PET-OMat-S (machine-learned potential) run on Ni (nickel) finished: bulk modulus = 207 GPa [experiment: bulk modulus 180 GPa (fcc, approximate value)]
WC run on Ag2La (space group P6/mmm, no. 191), in the LaCu2 lattice finished: density of states N(E) averaged over approximately E_F ± 0.2 eV = 0.575 states/eV per atom, Fermi-surface average of v_F = 5.734 10⁵ m/s